First-principles data

## isolated Al adatom on Cl-passivated Si(111) with one Cl per top-layer Si atom
rev-vdW-DF2 results
remark: the same calculation in r2SCAN+rVV10 missed its lab check on barriers
hopping diffusion barrier in the easiest direction: 0.134 eV

## a single Co adatom on one layer of pseudomorphic Ag on Ru(0001)
RPBE results
remark: not checked against measurements; the added element's arrangement is assumed
hopping diffusion barrier in the easiest direction: 0.030 eV

## isolated Cu adatom on Au(111) under 3% biaxial compressive strain
RPBE results
remark: not checked against measurements
hopping diffusion barrier in the easiest direction: 0.039 eV

## individual tungsten atom adsorbed on TiN(111) with a full oxygen adlayer continuing the nitrogen sublattice
rev-vdW-DF2 results
remark: the same calculation in r2SCAN+rVV10 missed its lab check on barriers; an idealized termination
hopping diffusion barrier in the easiest direction: 1.424 eV

## single Cu adatom on the Cu/Co(0001) surface alloy with 25% Cu in the top layer
RPBE results
remark: not checked against measurements; the added element's arrangement is assumed
hopping diffusion barrier in the easiest direction: 0.209 eV

## a single Cu adatom on Cu(111) with Pd in a quarter of its top layer
PBEsol results
remark: not checked against measurements; the added element's arrangement is assumed
hopping diffusion barrier in the easiest direction: 0.162 eV

## single Rh atom adsorbed on clean TiC(100)
r2SCAN+rVV10 results
remark: this method missed its lab check on barriers
hopping diffusion barrier in the easiest direction: 0.293 eV

## a single Rh adatom on bare β-Si3N4(0001)
rev-vdW-DF2 results
remark: the same calculation in r2SCAN+rVV10 missed its lab check on barriers; the surface is metastable, as it has a lower form
hopping diffusion barrier in the easiest direction: 2.172 eV

## single Ru adatom on C-covered Rh(111) (θ_C = 0.25 ML)
PBEsol results
remark: not checked against measurements; the search for paths was incomplete; the adatom is metastable, as it's lower once it enters or rearranges the surface; the added element's arrangement is assumed
hopping diffusion barrier in the easiest direction: 1.915 eV

## single iridium adatom on Ir(111) under a 1.5% biaxial tensile strain
PBEsol results
remark: not checked against measurements
hopping diffusion barrier in the easiest direction: 0.555 eV

## Cu adatom on Ni(111)
RPBE results
remark: the same calculation in r2SCAN+rVV10 missed its lab check on barriers
hopping diffusion barrier in the easiest direction: 0.065 eV

## isolated Ru adatom on 2 ML of pseudomorphic Ru on Pt(111)
PBEsol results
remark: not checked against measurements; the added element's arrangement is assumed
hopping diffusion barrier in the easiest direction: 0.635 eV

## single C atom adsorbed on clean AlN(10-10)
HSE06//r2SCAN+rVV10 results
remark: the same calculation in r2SCAN+rVV10 missed its lab check on barriers
hopping diffusion barrier in the easiest direction: 2.303 eV
hopping diffusion barrier in the second easiest direction: 2.742 eV

## single F_ad on clean NiSi(010) (standard Pnma setting, b shorter than a and c)
RPBE results
remark: the same calculation in r2SCAN+rVV10 missed its lab check on barriers; probably depends on the cell's size; the thin slab distorts; the surface is metastable, as it has a lower form
hopping diffusion barrier in the easiest direction: 1.030 eV
hopping diffusion barrier in the second easiest direction: 2.016 eV

## a single Cu adatom on Ta(110) with Cu in a quarter of its top layer
PBEsol results
remark: not checked against measurements; the added element's arrangement is assumed
hopping diffusion barrier in the easiest direction: 0.530 eV

## a single Nb adatom on Mo(110)
r2SCAN+rVV10 results
remark: this method missed its lab check on barriers
hopping diffusion barrier in the easiest direction: 0.453 eV

## a single Ru adatom on Ti(0001) under 1.5% of biaxial tension
PBEsol results
remark: not checked against measurements
hopping diffusion barrier in the easiest direction: 0.321 eV

## single Mn atom adsorbed on the pristine β-Mo2N(001) surface
RPBE results
remark: the same calculation in r2SCAN+rVV10 missed its lab check on barriers
hopping diffusion barrier in the easiest direction: 0.461 eV

## one Ir atom adsorbed on the W(110) slab with an applied equibiaxial tensile strain of 1.5%
PBEsol results
remark: not checked against measurements
hopping diffusion barrier in the easiest direction: 0.892 eV

## Mo adatom on Zr(0001)
RPBE results
remark: the same calculation in r2SCAN+rVV10 missed its lab check on barriers; the program warned about an electronic state; functionals disagree on its spin; the slab's magnetism may be an artefact
hopping diffusion barrier in the easiest direction: 0.340 eV
barrier for exchange with a surface atom: 0.502 eV

## Pd adatom on Ag(111)
PBEsol results
remark: the same calculation in r2SCAN+rVV10 missed its lab check on barriers
hopping diffusion barrier in the easiest direction: 0.061 eV

## a single Co adatom on monolayer h-BN
PBEsol results
remark: the same calculation in r2SCAN+rVV10 missed its lab check on barriers
hopping diffusion barrier in the easiest direction: 0.264 eV

## single Ga atom adsorbed on clean GaN(10-10)
r2SCAN+rVV10 results
remark: this method missed its lab check on barriers
hopping diffusion barrier in the easiest direction: 0.470 eV
hopping diffusion barrier in the second easiest direction: 1.100 eV

## single Ru atom adsorbed on clean MgO(100)
r2SCAN+rVV10 results
remark: this method missed its lab check on barriers; assumes that the spin changes freely along the path
hopping diffusion barrier in the easiest direction: 0.307 eV

## a single Co adatom on monolayer 1T-HfS2
r2SCAN+rVV10 results
remark: this method missed its lab check on barriers; may depend on the cell and k-mesh; assumes that the spin changes freely along the path
hopping diffusion barrier in the easiest direction: 0.850 eV

## Mo adatom on Zn(0001)
RPBE results
remark: the same calculation in r2SCAN+rVV10 missed its lab check on barriers; functionals disagree on its spin
hopping diffusion barrier in the easiest direction: 0.828 eV

## a single Al adatom on graphene
rev-vdW-DF2 results
remark: the same calculation in r2SCAN+rVV10 missed its lab check on barriers
hopping diffusion barrier in the easiest direction: 0.093 eV